Computed values

Compound & Symmetry & Case & Functional & Remark & Result \\
\hline
Pb3STeSe & C2/m & - & HISS & - & cell volume per atom 30 A^3/atom \\
(0001) rhombohedral Fe$_3$Ni surface & R$\bar{3}$m & 5.7 Å thick film & HSE & - & WF 3.8 eV \\
tetragonal Ag$_2$SrTe$_2$ & I4/mmm & - & HISS & - & calculated minimum vertical band gap 1.548 eV; directional harmonic mean hole mass ⟨1/m$_h$*⟩⁻¹ 0.416 mₑ \\
orthorhombic CaCuGe$_2$SiSr & Fmmm & titanium dopant on a calcium site (Ti$_{Ca}$), substituted fraction x = 1/4 & AM05 & doubtful: the run may have ended in a false, metastable or unconverged electronic or spin state & N(E) within ~0.4 eV of E$_F$ 0.389 states/eV per atom; total magnetization of the cell 0.002 Bohr magnetons; maximum local spin moment 0.002 Bohr magnetons \\
orthorhombic Co$_2$NiSi$_5$V & Imm2 & - & r²SCAN & - & calculated bandgap 0.0 eV \\
hexagonal AlGaO$_3$ & P6$_1$ & - & MACE-MPA-0 (machine-learned potential) & - & cell volume per atom 13 A^3/atom \\
rhombohedral Au$_3$TiZn$_3$ & R$\bar{3}$ & - & r²SCAN & doubtful & cell volume per atom 17 A^3/atom \\
triclinic BaF$_6$SnV & P1 & neutral missing fluorine atom (Va$_{F}$) (site 6 of 6), 27-atom supercell & GGA-PBEsol & - & total magnetization of the cell 8 Bohr magnetons; maximum local spin moment 2.019 Bohr magnetons \\